formula & case & method & remark & result \\
\hline
(001)-(2×1) surface of Ge, clean away from the reaction site & reaction SiH2Cl* → SiHCl* + H* (decomposition of an adsorbed fragment; the group's H moves to a surface Ge atom that is bonded to its site, and its Si atom bonds to a surface Ge atom that is bonded to its site) at neighbouring atoms of two dimers in one row (Ge-SiH2Cl and Ge-Cl), 2.56 nm² supercell & rev-vdW-DF2//r²SCAN+rVV10 & not checked against measurements; the reference surface relaxed to a lower form & ΔE to the best-site product found 0.04 eV \\
loss of one O atom from adsorbed HCOOH to the Mo(110) surface, leaving CHOH* and O*, at a CH2CHCHCH2 precoverage of 1.8 per nm² & supercell area of 1.12 nm² & rev-vdW-DF2 & not checked against measurements; the layer has a lower arrangement that the search missed & reaction energy at infinite separation of the adsorbed species -1.22 eV \\
decomposition of adsorbed cyclic CCHCHCHCH into adsorbed cyclic CCCHCHCH plus adsorbed H on θ-CuAl2(101) with Al/Cu termination & - & r²SCAN+rVV10//rev-vdW-DF2 & not checked against measurements & reaction energy at infinite separation of the adsorbed species 0.05 eV \\
CCHCHCHC(a) → CCHCHCC(a) + H(a) on RuAl(110)-Al/Ru & - & r²SCAN+rVV10//rev-vdW-DF2 & not checked against measurements; the slab's lower magnetic state isn't used & reaction energy at infinite separation of the adsorbed species 0.19 eV \\
reaction Ta((CH3)3CN)(HN(CH3)2)N* → Ta((CH3)3CN)N* + HN(CH3)2* on N-terminated ε-TaN(10-11) & - & rev-vdW-DF2 & this method puts whole depositions too far uphill & reaction energy at infinite separation of the adsorbed species -0.10 eV \\
the reaction CNH* → NH* + C* on Pt(111) & - & r²SCAN+rVV10//rev-vdW-DF2 & not checked against measurements & reaction energy at infinite separation of the adsorbed species -0.27 eV \\
H-free amorphous silicon oxycarbide with 9 at.% C (Si42C10O64 model) & reaction Si-C + HCl → Si-Cl + H-C of one molecule with one Si-C bond, at a representative 1.89 Å Si–C bond, with the attacked Si coordinated by 2 O and 2 C, and the leaving C by 4 Si at 82°, 112° and 120° to that bond & rev-vdW-DF2 on r²SCAN+rVV10 geometries & the same calculation in r2SCAN+rVV10 missed its lab check on reaction energies; the glass is a bond-switching model & ΔE_rxn (vs. free molecule + empty glass, negative = favourable) 1.10 eV \\
N2H4(ads) → NH2NH(ads) + H(ads) on acetylacetonate-covered Rh(211) (1.7 ligands/nm²) & 1.78 nm² cell, acac: acetylacetonate & RPBE//rev-vdW-DF2 & not checked against measurements & reaction energy at infinite separation of the adsorbed species -0.09 eV \\
CH2CHCH* → CHCHCH* + H* step on the (001) face of Al/Cu-terminated η2-CuAl, indexed with b < c < a & - & optB88-vdW//rev-vdW-DF2 & not checked against measurements & reaction energy at infinite separation of the adsorbed species 0.29 eV \\
MeCpH_ads → MeCp_ads + H_ads on Ir(100) & MeCpH: 1-methylcyclopentadiene & RPBE//rev-vdW-DF2 & not checked against measurements & reaction energy at infinite separation of the adsorbed species -0.66 eV \\
reaction Hf(N(CH3)2)4* + H* → Hf(N(CH3)2)3* + HN(CH3)2* on Si-terminated HfSi(210) (axes b < c < a) & - & RPBE//rev-vdW-DF2 & this method puts whole depositions too far uphill & reaction energy at infinite separation of the adsorbed species -1.49 eV \\
La2O3 (0001) (hexagonal, hydroxylated, 10.0 OH/nm²) & reaction O-H* + O-Ti(NMe2)3* → (O)2Ti(NMe2)2* + HNMe2 (later ligand exchange; following O-H* + Ti(NMe2)4 → O-Ti(NMe2)3* + HNMe2; the grafted Ti is bonded to one O and one OH of the surface), 1.20 nm² supercell & RPBE//r²SCAN+rVV10 & not checked against measurements; other bonds change too & ΔE_rxn (separated products) -1.12 eV \\
otherwise clean (110)-oriented AlSb surface & reaction H* + H* → H2(g) (recombinative desorption) at two bonded surface atoms (Al-H and Sb-H), 1.61 nm² supercell & HSE06-D3(BJ)//r²SCAN+rVV10 & not checked against measurements & ΔE_rxn (separated products) 0.16 eV; reaction energy with products still adsorbed 0.03 eV; energy of desorption of the gaseous product 0.13 eV \\
β-Ga2O3(010), hydroxylated, terminal OH 5.8 nm⁻², bridging OH 5.8 nm⁻² & reaction O-H* + Sn(OMe)4 → O-Sn(OMe)3* + MeOH (first ligand exchange), 1.37 nm² supercell & HSE06-D3(BJ)//r²SCAN+rVV10 & not checked against measurements & overall reaction energy, from separated reactants to separated products -0.85 eV; reaction energy at the most stable site found, from separated reactants to separated products -2.79 eV; reaction energy to the adsorbed product state, referenced to the separated reactants, before desorption -2.17 eV; energy of desorption of the gaseous product 1.32 eV \\
the reaction HfHCp(NH)* → HfCp(NH)* + H* on Hf/N-terminated HfN(100) & - & RPBE//rev-vdW-DF2 & this method puts whole depositions too far uphill & reaction energy at infinite separation of the adsorbed species 0.67 eV \\
otherwise clean InN(10-10) & reaction SiH3* → SiH2* + H* (decomposition of an adsorbed fragment; the group's H moves to a surface N atom that is two bonds from its site, and its Si atom bonds to a surface In atom that is three or more bonds from its site) at two bonded surface atoms (In-H and N-SiH3), 1.61 nm² cell & r²SCAN+rVV10 & not checked against measurements & ΔE to the best-site product found -0.81 eV \\